DFT results

rev-vdW-DF2 run on reaction chd* → cyclo[CH2CHCHCHCHCH]* + H* on Ru(0001) precovered with 1.9 chd per nm², 1.59 nm² cell, chd: 1,3-cyclohexadiene finished: C-H distance in the transition state (breaking bond) = 1.36 Å, magnitude of the transition state's imaginary frequency (rigid slab) = 463 cm-1, net Bader charge on the adsorbate in the transition state = -0.46 e, zero-point correction to the forward barrier = -0.12 eV
rev-vdW-DF2 run on dissociation of adsorbed CH₃CH(CH₃)OH into adsorbed CH₃CH(CH₂)OH and H on PF₃-precovered Ir(111) (2.9 PF₃ per nm²), 1.03 nm² cell finished: C-H distance in the transition state (breaking bond) = 1.47 Å, magnitude of the transition state's imaginary frequency (rigid slab) = 784 cm-1, net Bader charge on the adsorbate in the transition state = 0.17 e, zero-point correction to the forward barrier = -0.12 eV